Simulation summary

LiN3 in R-3m, (11-20) face, film thickness 8.1 Å / HSE06 / EA: 1.68 eV